DFT results

Crystal & Space group & Case & Theory & Remark & Result \\
\hline
Ca₄Mg₂As₂BiSb & Cm, No. 8 & - & HSE06 hybrid DFT & - & calculated band gap 1.52 eV \\
BaSrZrTiO₆ & F4̄3m, No. 216 & - & DFT (PBEsol) & - & energy of formation -3.33 eV per atom \\
ordered Hf₀.₅Ti₀.₅S & Imm2, No. 44 & - & DFT (PBEsol) & - & density of states within about 0.4 eV of the Fermi level 0.221 states/eV per atom; energy of mixing from TiS and HfS in the P-6m2 structure 18.91 meV/atom \\
rock-salt YS & - & Te(S) center, sublattice concentration 1/16 & PET-OMat-S (machine-learned potential) & - & substitution energy 2.05 eV \\
bcc Nb & - & Al(Nb) center, sublattice concentration 1/32 & DFT (PBEsol) & - & density of states within about 0.4 eV of the Fermi level 1.282 states/eV per atom \\
Pb₅Sn₂Se₂Te₅ & Cm, No. 8 & Al(Sn) center (next to 3 Se and 3 Te), sublattice concentration 1/6 & revTPSS & - & calculated widest gap near the Fermi level 0.542 eV; calculated gap between filled and empty levels 0.000 eV \\
Cu₄Zn₂Si₂TeSe₇ & P1, No. 1 & - & r2SCAN meta-GGA & - & energy of mixing from Cu2ZnSiTe4 and Cu2ZnSiSe4 in the P1 structure 8.687 meV/atom \\
AgHg₂InS₄ & Cm, No. 8 & (010)-oriented surface, slab thickness = 8.2 Å & HSE06 hybrid DFT & - & electron affinity 4.07 eV \\
SrMgZn₂F₈ & Cmmm, No. 65 & (010)-oriented surface, slab thickness = 10.6 Å & HSE06 hybrid DFT & - & calculated smallest direct gap 6.608 eV \\
ordered ZrSi₀.₂₅Ge₁.₇₅ & Cm, No. 8 & - & DFT (PBEsol) & - & energy of formation -0.70 eV per atom \\
Mg₆MnGa₂ & P6̄2m, No. 189 & - & vdW-DF-cx & not the ground state & net moment 0.34 μB per atom \\
Mg4Zr5 & I4/mmm & neutral Zr vacancy (next to 6 Mg and 6 Zr), 27-atom cell & WC & doubtful: the average over energy may be far from the value at the Fermi level itself, and can even change the other way & density of states within about 0.4 eV of the Fermi level 1.034 states/eV per atom \\